DFT results

The (0001) surface plane of Ir₃Cr in P6₃/mmc, #194 (8.5 Å thick) was studied in LDA, where its work function Φ equals 5.72 eV.
Au at the Zn position (Au(Zn)) (site 4 of 5) in AlZn₇Ba₂ in P4̄m2, #115 (with 7.14% gold) was studied in r²SCAN, where its electronic DOS in a window of about ±0.4 eV centered on the Fermi energy equals 0.559 states/eV per atom.
A neutral vacant Ga site (Va(Ga)) (site 1 of 2) in Ga₂Mg₃GeO₈ in Cm, #8 (28-atom supercell) was studied in r²SCAN, where its net μ_spin per cell equals 3 μ_B and its maximum site-projected spin moment equals 0.718 μ_B.
Within r2SCAN+rVV10, a neutral vacant Ga site (Va(Ga)) in Ga₂Cu₄LaCa₂ in C2/m, #12 (27-atom supercell) is found to have an electronic DOS in a window of about ±0.4 eV centered on the Fermi energy of 0.562 states/eV per atom.
In₃AlGaBP₆ in Cm, #8 was studied in HSE06, where its atomic volume equals 21.1 Å³/atom.
Mn at the As position (Mn(As)) in luzonite Cu₃AsS₄ (substituted fraction x = 1/5) was studied in r²SCAN, where its electronic DOS in a window of about ±0.4 eV centered on the Fermi energy equals 0.346 states/eV per atom, its degree of spin polarisation around E_F equals 19.95 %, its net μ_spin per cell equals 2.269 μ_B and its maximum site-projected spin moment equals 3.537 μ_B.
A neutral Sb vacancy (next to 4 In) in In5Al2P4Sb3 in Cm (42-atom cell) was studied in r²SCAN, where its mean radial shift ⟨Δr⟩ of the defect's first neighbours (negative if inward) equals -0.514 Å and its greatest distance moved by any host atom equals 0.861 Å.
Bi at the Sn position (Bi(Sn)) (site 2 of 3) in Sn₆Nb₆Ca in P6/mmm, #191 (substituted fraction x = 1/18) was studied in r²SCAN, where its a equals 5.796 Å, its cell parameter along the c axis equals 9.710 Å, its ⟨d⟩ from the doped site to its 6 NNs equals 2.955 Å and its relative change in mean atomic volume equals 0.169 %.
The (110) surface of Ti2FePtSb2 in I-42d (8.5 Å film) was studied in r²SCAN, where its E_vac − E_VBM equals 4.41 eV.
A neutral vacant Sn site (Va(Sn)) in SnPd₂Sc₂ in R3̄m, #166 (35-atom supercell) was studied in GGA-PBEsol, where its electronic DOS in a window of about ±0.4 eV centered on the Fermi energy equals 0.425 states/eV per atom.
Al₂Ga₅N₅AsP in Cm, #8 was studied in r²SCAN, where its atomic volume equals 13.6 Å³/atom.
The (110) surface of Tl4InBr5 in I4/m (7.3 Å film) was studied in r2SCAN+SOC, where its electron affinity equals 2.90 eV.
Within rev-vdW-DF2, BaAg2GeSe4 in I222 is found to have a theoretical highest occupied to lowest unoccupied eigenvalue gap of 0.072 eV.
Cu at the Ge position (Cu(Ge)) in GST124 in R3m, #160 (substituted fraction x = 1/4) was studied in rVV10, where its theoretical widest gap in the density of states around E_F equals 0.373 eV and its theoretical highest occupied to lowest unoccupied eigenvalue gap equals 0.000 eV.
BaSrMg4 in F-43m was studied in r²SCAN, where its a equals 9.232 Å.
Within r²SCAN, the (101) surface plane of PdRh₄Ta₅ in P4/mmm, #123 (11.2 Å thick) is found to have an electronic DOS in a window of about ±0.2 eV centered on the Fermi energy of 0.777 states/eV per atom.
Within optB86b-vdW, ordered Sn₀.₆Si₀.₁Ge₀.₃ in Imm2, #44 (remark: doubtful: it includes the strain energy of another functional's geometry) is found to have an E_f of 0.08 eV atom⁻¹.
The (110) surface plane of RhNbSb in F4̄3m, #216 (6.5 Å thick) was studied in HSE06, where its work function Φ equals 4.32 eV.
Al₂Ir₃Mn in P4/mmm, #123 was studied in GGA-PBEsol, where its electronic DOS in a window of about ±0.4 eV centered on the Fermi energy equals 0.417 states/eV per atom and its maximum site-projected spin moment equals 3.393 μ_B.
Within PBEsol+DMFT, CoNb₃Hf₃Sb₂ in P6̄2m, #189 is found to have a long-time d-shell moment in the paramagnet (maximum over sites) of 0.084 μ_B, a maximum short-time (τ = 0) d-shell moment of 1.749 μ_B and a mass enhancement factor of 1.112.
Within r2SCAN+D3(BJ), Pb substituting for In in InGeTe in R-3m (1 in 8) is found to have a substitution energy E_sub of 1.14 eV.
Within r²SCAN, P at the As position (P(As)) (8-fold site) in Rh₄CaAs₃ in P4/mmm, #123 (substituted fraction x = 1/12) is found to have an electronic DOS in a window of about ±0.4 eV centered on the Fermi energy of 0.429 states/eV per atom.
A neutral vacant Mo site (Va(Mo)) (next to 10 Mo and 4 Ta) in Mo₅Ta₂ in R3̄m, #166 (28-atom supercell, Ta-rich conditions) was studied in LDA (remark: doubtful: it includes the strain energy of another functional's geometry), where its E_form equals 3.79 eV.
Within GGA-PBEsol, Ga at the Al position (Ga(Al)) (next to 4 P) in Al₄NP₃ in Amm2, #38 (substituted fraction x = 1/24) is found to have a substitution energy E_sub of 0.30 eV.